Simulation summary

HSE06+D3(BJ) run on La2SeO5 (#39) (remark: doubtful) finished: orientationally averaged effective hole mass (harmonic average) = 2.662 mₑ
PBEsol+D3(BJ) run on Cs2Be2Br5Cl (Cm) (remark: doubtful: it includes the strain energy of another functional's geometry) finished: formation energy = -1.66 eV atom⁻¹